DFT results

According to r2SCAN, a Nb-for-Zr substitution (Nb_Zr) (site 2 of 2) in orthorhombic ordered Zr0.5Ti0.5Si (space group Pmc21, No. 26) (12.5% Nb-doped) has a cell parameter a of 3.712 Å, a b-axis lattice constant of 10.27 Å, a lattice parameter c of 6.756 Å, a mean dopant–neighbour distance over the 7 closest atoms of 2.711 Å and a ΔV_atom/V_atom of -1.053 %.